[r2SCAN+U] Mn2O(SO4) in No. 141: largest altermagnetic band splitting = 0.33 eV, average altermagnetic spin splitting = 0.061 eV, energy by which the lowest altermagnetic ordering is favored over its best non-AM competitor = 0.1 meV per magnetic atom